Formula, Symmetry, Functional, Result
SrIr₄In₂Ge₄, I4̄2m, DFT-r2SCAN, effective mass of holes in the a–b plane 0.43 m_e; hole effective mass along the c axis 0.21 m_e
C₈H₈Br₂, P2₁/c, r²SCAN+rVV10, hole effective mass along b 1.8 m_e; hole mass 8° off [101̄] 12 m_e
SrCa₃N₂Br₂, Pm, DFT-r2SCAN, hole effective mass along b 6.8 m_e; m* of holes at 5° from the a-axis 16 m_e; effective hole mass along a direction tilted 5° from the normal to the a–b plane 30 m_e
Na2ThBr6, Pnnm, r²SCAN+rVV10, hole effective mass along the c axis 2.5 m_e; hole effective mass along b 7.2 m_e; hole effective mass along [100] 7.7 m_e
C₈H₇N₃O₃S, P1̄, r²SCAN+rVV10, hole effective mass along b 15 m_e
Rb₄Ga₂S₅, P1̄, r²SCAN+rVV10, hole mass 8° off [101̄] 3.7 m_e; hole mass 15° off [101] 11 m_e; hole effective mass at 7° from the normal to the ac plane 47 m_e
CaMnTi(PO4)3, Cc, r²SCAN+U, effective hole mass along a direction tilted 3° from the normal to the b–c plane 1.5 m_e; hole effective mass at 3 degrees from the crystallographic c direction 2.5 m_e; hole effective mass along b 3.2 m_e
NbSb3O8, Pc, DFT-r2SCAN, hole effective mass along b 2.5 m_e; hole effective mass at 12 degrees from the crystallographic c direction 3.9 m_e; effective hole mass along a direction tilted 12° from the normal to the b–c plane 9.9 m_e